NiAg2CuSn4 (C2/m)
functional: DFT (PBEsol)
bulk elastic modulus: 88 GPa

PtCoO2 (R-3m), -3% uniaxial strain along [1-100]
functional: r²SCAN+SOC
D(E) averaged from about 0.2 eV below to about 0.2 eV above E$_F$: 0.122 states/eV per atom

Cu$_4$GeSiZr$_3$ (P$\bar{6}$)
functional: PET-OMAD-S (machine-learned potential)
mean atomic volume: 15.3 Å³ per atom

BaHfO$_8$Sb$_2$ (C2/m), (001) in-plane biaxial strain of -0.75%
functional: DFT (r2SCAN)
conduction-band effective mass: 0.48 m_e